Simulation summary

- amorphous InGaZnO4, Ga atom (bonded to 5 O at 1.89 to 2.04 Å), defect-free, quenched sample 6: DFT (r2SCAN) (remark: such values missed their lab check; a learned potential made the glass) C_Q (e²qQ/h) of ⁷¹Ga 11.1 MHz, electric field gradient asymmetry parameter 0.81